amorphous oxide with a metal composition of In:Ga:Zn = 4:2:3, In atom (bonded to 6 O; 3.67 Å from the defect) at an O vacancy (charge 0; the missing O was bonded to 3 In and 1 Zn; nearest metals In at 1.7 Å, In at 2.1 Å, Zn at 2.4 Å, In at 2.7 Å and Zn at 3.1 Å) by r2SCAN (remark: such values missed their lab check, which had only other elements; a learned potential made the glass; it may ionize in a larger cell) => C_Q(¹¹⁵In) 211 MHz, EFG asymmetry parameter η 0.64
InGaZnO4 (amorphous, low density, 5.53 g/cm³), In atom (bonded to 5 O; to 4 O without the defect; 3.88 Å from the defect) at interstitial H (charge -1; as a hydroxyl; nearest metals Zn at 2.3 Å, In at 2.6 Å, Zn at 2.9 Å, In at 2.9 Å and Ga at 2.9 Å) by r2SCAN (remark: such values missed their lab check, which had only other elements; a learned potential made the glass; metals trap two of the electrons, and in HSE06 such forms are almost never as stable as charge +1) => C_Q(¹¹⁵In) -138 MHz, EFG asymmetry parameter η 0.45
amorphous oxide with a metal composition of In:Ga:Zn = 4:1:1, In atom (bonded to 5 O; 3.57 Å from the defect) at interstitial H (charge -1; as H on metal; nearest metals In at 1.9 Å, Zn at 2.0 Å, In at 2.0 Å, Ga at 3.2 Å and In at 3.5 Å) by r2SCAN (remark: such values missed their lab check, which had only other elements; a learned potential made the glass; usually not the lowest form at this charge) => C_Q(¹¹⁵In) -155 MHz, EFG asymmetry parameter η 0.33
amorphous In-Ga-Zn oxide (In:Ga:Zn = 2:1:1), In atom (bonded to 5 O at 2.05 to 2.40 Å), defect-free, quenched sample 7 by r2SCAN with semicore states (remark: such values missed their lab check, which had only other elements; a learned potential made the glass) => C_Q(¹¹⁵In) -268 MHz